First-principles data

trigonal strontium ruthenium iridium oxide (SrRuIrO₆) (P312, trigonal) by PBEsol → volume 13.7 Å³ per atom